Simulation summary

compound & space group & method & bulk resistivity at room temperature [μΩ-cm] \\
\hline
rhombohedral Mo$_2$W$_3$Nb$_2$ & R$\bar{3}$m & PBEsol + SOC & 5.6 \\